DFT results

* low-density a-InGaZnO4 (ρ = 5.53 g/cm³), O atom (bonded to 3 In and 1 Zn; 3.64 Å from the defect) at an O vacancy (charge 0; the missing O was bonded to 2 In and 1 Ga; nearest metals Ga at 1.8 Å, In at 1.8 Å, In at 2.7 Å, Ga at 2.9 Å and Zn at 3.3 Å): r²SCAN (remark: not checked against measurements; a learned potential made the glass; with the core hole its sign may differ) ΔEB(O 1s, initial state) with respect to the pristine-film O average -0.51 eV, initial-state O 1s core-level binding energy shift relative to the same atom in the defect-free structure 0.00 eV
* gaseous Al(NCO)2⁺, singlet, cation of: bis(isocyanato)aluminium: ωB97X-D3(BJ) zero-point energy 0.775 eV, lowest harmonic vibrational wavenumber 38 cm⁻¹, highest harmonic vibrational frequency 2440 cm⁻¹
* •Si≡O_3 centre near the Si(001)/SiO2 interface (model 2), 2.6 Å into the amorphous SiO2 from interface 1, total charge +1, reaction: Si-H + H on an anion → bare Si + H2: r2SCAN + harmonic transition-state theory (remark: one path at one site in one model; the reactants have a lower arrangement; only H's modes are counted; no tunnelling; the same calculation in HSE06 missed its lab check) deuterium kinetic isotope effect (kH/kD) on the forward rate constant at 125 °C 3.7, deuterium kinetic isotope effect (kH/kD) on the forward rate constant at 400 °C 2.2
* amorphous In-Ga-Zn oxide (In:Ga:Zn = 1:3:2), O atom (bonded to 1 Ga and 2 Zn; 3.14 Å from the defect) at an O vacancy (charge +2; the missing O was bonded to 1 In, 1 Ga and 1 Zn; nearest metals Zn at 2.4 Å, In at 2.5 Å, Ga at 2.8 Å, Zn at 3.1 Å and Zn at 3.3 Å): r²SCAN (remark: such values missed their lab check; a learned potential made the glass; the sign means little, as η is near 1) nuclear quadrupole coupling constant C_Q of ¹⁷O -4.27 MHz, asymmetry parameter of the nuclear quadrupole interaction 1